InPdPtSc (110) surface [F4̄3m, #216], film thickness 6.9 Å
functional: BLYP
WF: 3.49 eV

InSrN, slab model of the (100) surface, ca. 10 Å thick, in the ordered crystal's own setting, outermost In sites occupied by Li
functional: MS0
WF: 2.38 eV

Co₄Rh (001) surface [I4/mmm, #139], film thickness 8.7 Å
functional: BEEF-vdW
WF: 4.61 eV

Au4In3Sb3 [P3m1], (11-20) surface, 4.6 Å film
functional: BEEF-vdW
WF: 4.49 eV